At the r2SCAN+rVV10 level, the Au (001)/C54-type TiSi2 (001) interface shows a separation work of 2.76 J/m², a W_ad (capped at 2γ_metal) of 2.76 J/m², a contact angle of 11 ° and an equilibrium interfacial distance d_0 of 2.19 Å. At the r2SCAN+rVV10 level, the C2/c SrAl4O7 (001)/F-43m LuNiSb (110) interface shows an ideal work of separation (W_sep) of 1.89 J/m², a shortest nearest-neighbor distance across the interface of 2.14 Å and a dipole potential step across the interface of -0.45 eV. At the r2SCAN level, N in place of Si at the interface of GaP on Si(001) (1.69×10¹⁴ per cm²) (remark: another sort of site lies lower) shows a solute segregation energy ΔE_seg referenced to a bulk-like site in Si of -0.52 eV and a change in the band discontinuities (GaP minus silicon) of -0.03 eV. According to r2SCAN with HSE06 band edges, a LaPt5/SiGe (110) Schottky contact (remark: this method failed its lab check) has an E_c − E_F at the interface of 0.77 eV and an E_F − E_v at the interface of 0.27 eV. At the r2SCAN+rVV10 level, Fm-3m Pt(111) on Fm-3m ThN(111) shows an ideal work of separation (W_sep) of 5.58 J/m², a shortest nearest-neighbor distance across the interface of 2.75 Å and a work function difference (Pt minus ThN) of 2.17 eV. According to r2SCAN+rVV10, the Pnma Ni2Si (100)/R-3m NaInS2 (10-11) interface has a shortest nearest-neighbor distance across the interface of 2.20 Å and a dipole potential step across the interface of 1.03 eV. According to r2SCAN, largely disordered Mo3Ba on amorphous ZrO2 with 2 O/nm² between them (remark: a learned potential made the glass) has a metal work function after separation from the dielectric of 2.695 eV and a W_sep (unrelaxed) of 2.947 J/m². According to r2SCAN, PdAs2 on GaN(000-1) has an interfacial energy σ of 1.79 J/m².